DFT results

cubic disilver oxide, (111)-oriented surface, slab thickness = 8.2 Å
functional: DFT-r2SCAN
E_vac − E_CBM: 4.36 eV

BiSbSe2Te (R-3m), 2D sheet, number of layers: 3
functional: PBE+D3(BJ)
E_vac − E_CBM: 4.75 eV

Au2O3 (Fdd2), (010) surface, 9.6 Å film
functional: BLYP
E_vac − E_CBM: 6.10 eV

HfZr2TiSe8 (P2/m), sheet, 2 layers
functional: rev-vdW-DF2
E_vac − E_CBM: 5.54 eV

WTiO5 (Pmn21), (100)-oriented surface, slab thickness = 5.7 Å
functional: DFT-PBE
E_vac − E_CBM: 5.17 eV

Mg3SSeTe (Imm2), (100)-oriented surface, slab thickness = 4.3 Å
functional: DFT-r2SCAN
remark: doubtful: the cells may differ in a second way, such as a distortion that only some of them made, so their differences needn't come from the stated change
E_vac − E_CBM: 2.72 eV

silver(I) nitrite (AgNO2) (Imm2), 2D sheet, number of layers: 2
functional: r2SCAN+D4
E_vac − E_CBM: 5.32 eV

In5N2As3 (R3m), (11-20) surface, 7.9 Å film
functional: DFT-r2SCAN
E_vac − E_CBM: 4.52 eV

aluminium antimonide (AlSb) (F-43m), (110)-oriented surface, slab thickness = 6.5 Å
functional: LAK
E_vac − E_CBM: 4.51 eV
experiment: electron affinity 3.65 eV (single crystal, (110) face, photoelectric threshold minus gap)

ordered Mg0.5Zn0.5O (I41/amd), (001)-oriented surface, slab thickness = 4.3 Å
functional: HSE06@PBE
E_vac − E_CBM: 3.17 eV

InCu2LaO4 (C2/m), (010)-oriented surface, slab thickness = 5.5 Å
functional: DFT-PBE
E_vac − E_CBM: 2.96 eV

diantimony trisulfide (Sb2S3) (Pnma), 2D sheet, 1L nanosheet
functional: DFT-r2SCAN
E_vac − E_CBM: 4.14 eV

GaSBr (Pmmn), 2D sheet, 1L nanosheet
functional: PBE+D3(BJ)
E_vac − E_CBM: 4.90 eV

ordered Ga0.5Al0.5N (P4/mmm), (110)-oriented surface, slab thickness = 8.3 Å
functional: DFT-PBEsol
E_vac − E_CBM: 3.44 eV

SnZrSr2O6 (P4/mbm), (100)-oriented surface, slab thickness = 5.8 Å
functional: HSE03
E_vac − E_CBM: 2.38 eV

ferroelectric orthorhombic zirconium(IV) oxide, (100)-oriented surface, slab thickness = 5.3 Å
functional: DFT-PBE
E_vac − E_CBM: 3.49 eV
experiment: ZrO2 (phase not stated): electron affinity 2.07 eV

BeZn2S3 (P3m1), (11-20) surface, 3.7 Å film
functional: DFT (LDA)
E_vac − E_CBM: 3.32 eV

SnZr2SiO8 (I-4m2), (100)-oriented surface, slab thickness = 6.8 Å
functional: DFT-PBE
E_vac − E_CBM: 4.79 eV

ordered Ga0.5Al0.5P (P-4m2), (100)-oriented surface, slab thickness = 13.6 Å
functional: DFT-PBE
E_vac − E_CBM: 4.45 eV

WZrCu2O6 (R-3), (11-20)-oriented surface, slab thickness = 10.4 Å
functional: DFT-PBEsol
E_vac − E_CBM: 4.72 eV

antifluorite dilithium oxide, (111)-oriented surface, slab thickness = 10.6 Å
functional: DFT-r2SCAN
E_vac − E_CBM: 0.71 eV

boron monoarsenide (BAs), (110) thin film, about 14 Å thick, with nitrogen in place of the outermost arsenic
functional: DFT-PBEsol
E_vac − E_CBM: 4.71 eV

θ-aluminum(III) oxide (C2/m), (100)-oriented surface, slab thickness = 22.9 Å
functional: DFT-r2SCAN
E_vac − E_CBM: 1.96 eV
experiment: Al2O3 (amorphous): electron affinity 3 eV

ordered Ge0.5Si0.5O2 (P21), (100)-oriented surface, slab thickness = 13.2 Å
functional: RPBE
E_vac − E_CBM: 4.89 eV

Sc2GeHfO7 (Cm), (010)-oriented surface, slab thickness = 13.2 Å
functional: DFT-r2SCAN
E_vac − E_CBM: 2.50 eV

ordered Sn0.25Si0.75 (Fmm2), (010)-oriented surface, slab thickness 4.8 Å, H-passivated
functional: DFT-PBEsol
E_vac − E_CBM: 3.99 eV

ScLiTe2 (R3m), (11-20)-oriented surface, slab thickness = 9.2 Å
functional: DFT-r2SCAN
E_vac − E_CBM: 3.89 eV

cinnabar-type mercury(II) telluride, (10-10)-oriented surface, slab thickness = 5.5 Å
functional: DFT-PBE
E_vac − E_CBM: 4.13 eV
experiment: HgTe (F-43m): electron affinity 5.5 eV

AlGa2As3 (P3m1), (11-20)-oriented surface, slab thickness = 4.1 Å
functional: SCAN
E_vac − E_CBM: 3.66 eV

As2Sb2SeTe5, 2D sheet
functional: PBEsol+D3(BJ)
remark: doubtful
E_vac − E_CBM: 4.29 eV

Ga2In3P4As (R3m), (11-20)-oriented surface, slab thickness = 8.2 Å
functional: DFT-PBE
E_vac − E_CBM: 3.91 eV

orthorhombic perovskite strontium zirconium trioxide (Pnma), (100)-oriented surface, slab thickness = 8.7 Å
functional: HSE06@PBE
E_vac − E_CBM: 1.74 eV